Computed values

1. Ba$_3$NiO$_4$ (space group R$\bar{3}$c), La$_{\mathrm{Ba}}$ center, substituted fraction x = 1/12: AM05 total spin moment m$_s$ of the cell 7.001 μB, largest atomic spin magnetic moment 1.244 μB
2. HfSiO4 (space group I41/amd), (110) surface, 9.3 Å film: r2SCAN electron affinity (EA) 3.1 eV
3. Co$_3$Al$_3$Si (space group R$\bar{3}$m), neutral Si$_{\mathrm{i}}$ center, 28-site supercell, all Δμ = 0 relative to the elemental phases: AM05 (remark: doubtful: it includes the strain energy of another functional's geometry) formation enthalpy -1.0 eV
4. Ni$_2$CuAl$_5$ (space group P2): PET-OMat-S (machine-learned potential) cell volume per atom 13 Å3/atom
5. HfZr2TiC2N2 (space group C2/m): HSE06 calculated VBM–CBM gap 0.0 eV
6. Co$_2$NiAl$_3$ (space group P3m1), (11$\bar{2}$0) surface plane, 4.0 Å thin film: PBEsol net magnetic moment μ 0.5 Bohr magnetons per atom
7. IrSbP (space group P21/c): PBEsol min. optical phonon freq. at Γ (imag. as negative) 97.36 cm^-1
8. NbV2Ga2 (space group C2/m), (001) surface, 4.8 Å film: HSE06 calculated VBM–CBM gap 0.0 eV
9. Sr$_2$TiPtO$_6$ (space group I4/m), Bi$_{\mathrm{Pt}}$ center, substituted fraction x = 1/4: r2SCAN+D3(BJ) ΔE$_{sub}$ 0.1 eV
10. CsPbCl$_2$Br (space group P4/mbm): PBEsol θ$_D$ from the mean sound velocity 143.4 K
11. SrGe$_2$As$_2$, neutral V$_{\mathrm{Ge}}$ center in a sheet, supercell size: 35 atoms: r2SCAN (remark: doubtful) electron affinity (EA) 5.0 eV
12. InAl$_4$As$_4$Sb (space group Cm): LDA calculated VBM–CBM gap 0.4 eV
13. GaAl$_2$N$_2$P (space group Cm): r2SCAN cell length a 17.63 Å, lattice parameter b 3.367 Å, unit-cell parameter c 5.512 Å, D$_{calc}$ 3.708 g/cm3, mean distance to the closest neighbouring atom 1.980 Å, conventional unit-cell parameter β 90.34 deg
14. Pd$_3$AuIn (space group Cmcm), (100) surface plane, 6.9 Å thin film: PET-OMat-S (machine-learned potential) surface energy σ 1.1 J m⁻²
15. Ir$_3$PtGe$_4$ (space group Pm), neutral V$_{\mathrm{Pt}}$ center, 32-site supercell, all Δμ = 0 relative to the elemental phases: r2SCAN formation enthalpy 1.5 eV
16. ZnSe (space group R3m), (11$\bar{2}$0) surface plane, 4.0 Å thin film: r2SCAN surface energy σ 0.3 J m⁻²; vs expt.: ZnSe (F-43m): surface energy = 0.6 J/m² ((110) face, fracture energy, fracture experiments)
17. CaZrP (space group P4/nmm), (100) surface plane, 6.2 Å thin film: r2SCAN+SOC (remark: doubtful: it includes the strain energy of another functional's geometry) surface energy σ 1.3 J m⁻²
18. Sc$_2$In$_3$AlN$_6$ (space group P2/m), Ge$_{\mathrm{In}}$ center (site 1 of 2), substituted fraction x = 1/6: BEEF-vdW calculated HOMO-LUMO gap 0.000 eV
19. ScAg$_2$GaS$_4$ (space group I$\bar{4}$), neutral V$_{\mathrm{Sc}}$ center, 32-site supercell, all Δμ = 0 relative to the elemental phases: r2SCAN (remark: doubtful: it includes the strain energy of another functional's geometry) formation enthalpy 7.4 eV
20. Fe2Co4CGe2 (space group I4/mmm), (101) surface, 16.5 Å film: PBEsol E$_{vac}$ − E$_F$ 5.0 eV
21. Al9Ni4Pt2 (space group R3): HSE06 density of electronic states g(E) within roughly 0.4 eV on either side of the Fermi level 0.199 states/eV per atom, energy of mixing ΔE$_{mix}$ (reference states: Al$_3$Ni$_2$ and Al$_3$Pt$_2$, both in space group P$\bar{3}$m1) 11.53 meV atom⁻¹
22. MgIn2GeO6 (space group R3), neutral Mg vacancy, 40-atom cell: r2SCAN total spin moment m$_s$ of the cell 2 μB, largest atomic spin magnetic moment 0.335 μB
23. Fe$_3$RuCoNi$_2$ (space group Amm2): PBEsol cell volume per atom 11 Å3/atom
24. CsCuF3 (space group I4/mcm), (100) surface, 9.7 Å film: r2SCAN mean distance to the closest neighbouring atom 2.078 Å, slab thickness between the outermost nuclei 8.687 Å, shortest interatomic distance d$_{min}$ 1.800 Å